hexagonal Sm2O3 (P-3m1): calculated and measured properties

Lattice constant c: calculated: GGA-PBEsol 5.764 Å | measured: 5.94 Å (A-type, Zr-stabilised, not pure Sm2O3)
Lattice constant a: calculated: GGA-PBEsol 3.744 Å | measured: 3.778 Å (A-type, Zr-stabilised, not pure Sm2O3)